First-principles data

We ran ωB97M-V//ωB97X-D3(BJ) on e + MoCl4Br → Cl + MoCl3Br+ + 2e (dissociative ionization, gas phase) (remark: not checked against measurements) and found that its thermochemical threshold energy at 0 K is 10.56 eV. When the gas-phase dissociative electron attachment e⁻ + 4-CF3C6H4NH2 → C7H4F3⁻ (SMILES FC(F)(F)c1cc[c]cc1) + NH2 (parent molecule: 4-(trifluoromethyl)aniline) is calculated with PBE0-D3(BJ)//ωB97X-D3(BJ) (remark: not checked against measurements), the thermochemical threshold energy at 0 K is 3.10 eV. We ran PBE0-D3(BJ)//ωB97X-D3(BJ) on the gas-phase ion-pair formation e⁻ + SiH3Ph → SiH3⁻ + Ph⁺ + e⁻ (remark: not checked against measurements) and found that its thermochemical threshold energy at 0 K is 10.92 eV. We ran PBE0-D3(BJ)//ωB97X-D3(BJ) on dissociative electron ionisation of an isolated GeF4(PH3) molecule into GeF4⁺, neutral PH3 and 2 outgoing electrons (remark: not checked against measurements) and found that its thermochemical threshold energy at 0 K is 14.67 eV. We ran ωB97M-V//ωB97X-D3(BJ) on the gas-phase electron-impact dissociative ionization Ru(O)H + e⁻ → O⁺ + RuH + 2e⁻ (remark: not checked against measurements) and found that its thermochemical threshold energy at 0 K is 18.49 eV. When the gas-phase ion-pair formation e⁻ + BF(NH3) → B(NH3)⁺ + F⁻ + e⁻ is calculated with CCSD(T)//ωB97X-D3(BJ) (remark: not checked against measurements), the thermochemical threshold energy at 0 K is 9.75 eV. We ran CCSD(T)//ωB97X-D3(BJ) on the gas-phase dissociative electron attachment e⁻ + SnMeBr3 → SnMeBr2 + Br⁻ (remark: not checked against measurements) and found that its thermochemical threshold energy at 0 K is -0.05 eV. We ran CCSD(T)//ωB97X-D3(BJ) on the gas-phase ion-pair formation e⁻ + Te(tBu)F → TeF⁻ + tBu⁺ + e⁻ (remark: not checked against measurements) and found that its thermochemical threshold energy at 0 K is 6.85 eV.